First-principles data

(010)-oriented CsBiO2 surface (#15) by r²SCAN+rVV10 → specific surface energy 0.25 J m⁻²
RaSn12Te13 (#148) by HSE06 → calculated bandgap energy 0.60 eV
Cu2ReBr6 (P-3) by r²SCAN+rVV10 → largest atomic magnetic moment 1.84 μ_B, magnetic polarization J 0.00 T, energetic preference for ferromagnetism over the lowest-lying alternative ordering -32 meV per magnetic atom
Li3In3Ga2Nb4O8 (#147) by r²SCAN → ΔE_f -1.96 eV/atom
Lu2Hf2N (#164) by r²SCAN → elastic shear modulus 61 GPa, elastic modulus (E) 150 GPa
(0001)-oriented TiPtGa surface (#194) by the study of adsorption in BEEF-vdW (on RPBE's structures) → BEEF-vdW error estimate for E_ads(C) 0.24 eV
CrNbMo2O10 (#26) by r²SCAN+U → ρ_calc 3.47 g/cm3, energy relative to competing phases 11 meV atom⁻¹
brannerite-type MgV2O6 (C2/m) by r²SCAN+rVV10 → elastic shear modulus 52 GPa, elastic modulus (E) 132 GPa
LaAlN2 (#152) by the study of doping limits (r²SCAN, against HSE06's band edges) → p-type pinning level E_pin − E_VBM 0.56 eV, n-type doping limit below the CBM 0.15 eV
(01-15)-oriented Y2CdGa3Ge surface (#164) by PBEsol → specific surface energy 1.00 J m⁻²
LiPd2O4 (#141) by r²SCAN (remark: the magnetic order is undecided) → largest atomic magnetic moment 0.28 μ_B, magnetic polarization J 0.00 T, absolute value of the spin polarization at E_F 0.00 %, energetic preference for ferromagnetism over the lowest-lying alternative ordering -3 meV per magnetic atom
Rb13NaMgGe16 (P21/c) by HSEsol → ΔE_f -0.20 eV/atom